Computed values

| Crystal | Symmetry | Functional | Result |
|---|---|---|---|
| Li2CaMoCl8 | P-1 | r2SCAN+U+rVV10 | electron effective mass m* 6.80 m_0 |
| LiPbCrCl6 | P-31c | r2SCAN+U | highest spin moment in any atom-centred sphere 2.75 μB |
| Cs3Rb2NaCl6 | C2/m | r2SCAN+rVV10 | electron effective mass along a direction 6° from [100] 0.43 m_0; electron mass parallel to the b-axis 0.44 m_0; electron effective mass at 6° from the normal to the ab plane 0.45 m_0 |
| AgZnInF6 | P-31c | DFT (r2SCAN) | bulk elastic modulus 51 GPa |
| Sc2PtGa3 | Pmm2 | DFT (r2SCAN) | ε_1 at 633 nm -0.51; imaginary relative permittivity (2nk) at 633 nm 18 |
| SbP2O7 | P21 | DFT (r2SCAN) | electron mass parallel to the b-axis 0.90 m_0; conduction-band effective mass at 3° from [10−1] 2.2 m_0; conduction-band effective mass at 19° from [101] 12 m_0 |
| Sc4IrZn3 | P4/mmm | DFT (r2SCAN) | density of states at the Fermi energy including spin-orbit interaction 0.65 per eV per atom; atomisation energy per atom including spin-orbit effects 3.96 eV per atom |
| C18H13BrN2O2 | Pc | hybrid DFT (HSE06) | theoretical minimum direct band gap 2.76 eV; theoretical band gap including spin-orbit coupling 2.66 eV |
| ZnTcF6 | R-3 | DFT (r2SCAN) | valence band edge splitting ΔE_v between spin channels 2.10 eV; fully spin-polarised energy range at the bottom of the conduction band 0.91 eV |
| Sc2FeRu5Si2 | P4/mbm | DFT (r2SCAN) | Bader volume averaged over Sc sites 10.3 Å3; Bader volume averaged over Fe sites 11.5 Å3; Bader volume averaged over Ru sites 19.0 Å3; Bader volume averaged over Si sites 9.9 Å3 |
| YSc2InO | P4/mmm | DFT (r2SCAN) | N(E_F) 0.72 per eV per atom |
| Ca2La3Ir2 | C2/m | DFT (r2SCAN) | n(La 5d) per atom summed over filled states 2.3; centroid of the occupied La 5d PDOS (E_F = 0) -1.95 eV; n(La 4f) per atom summed over filled states 0.2; centroid of the occupied La 4f PDOS (E_F = 0) -2.02 eV; n(Ir 5d) per atom summed over filled states 8.2; centroid of the occupied Ir 5d PDOS (E_F = 0) -2.46 eV |